DFT results

- C14 Laves phase Cu3Mg2Si: RPBE + Boltzmann transport (remark: the same calculation in r2SCAN missed its lab check) electron mean free path at 295 K, as ρλ over the phonon-limited resistivity (along a) 17.6 nm, electron mean free path at 295 K, as ρλ over the phonon-limited resistivity (along c) 18.6 nm, current-weighted electron mean free path at 295 K (along a) 19.2 nm, current-weighted electron mean free path at 295 K (along c) 19.1 nm
- hcp Ca (space group P63/mmc): r2SCAN + Boltzmann transport electron mean free path at 295 K, as ρλ over the phonon-limited resistivity (along a) 20.4 nm, electron mean free path at 295 K, as ρλ over the phonon-limited resistivity (along c) 20.3 nm, current-weighted electron mean free path at 295 K (along a) 26.3 nm, current-weighted electron mean free path at 295 K (along c) 24.4 nm
- InRuSc2 (space group P4/mmm): PBEsol + Boltzmann transport (remark: the same calculation in r2SCAN missed its lab check) electron mean free path at 295 K, as ρλ over the phonon-limited resistivity (along a) 12.5 nm, electron mean free path at 295 K, as ρλ over the phonon-limited resistivity (along c) 12.2 nm, current-weighted electron mean free path at 295 K (along a) 13.8 nm, current-weighted electron mean free path at 295 K (along c) 12.5 nm
- L12 InMg3 (space group Pm-3m): r2SCAN + Boltzmann transport (remark: this method missed its lab check) electron mean free path at 295 K, as ρλ over the phonon-limited resistivity 15.7 nm, current-weighted electron mean free path at 295 K 16.5 nm